Simulation summary

According to DFT-HSE06, ordered ZrTe₀.₂₅S₀.₇₅ (space group Pmm2) has a formation energy of -1.48 eV per atom.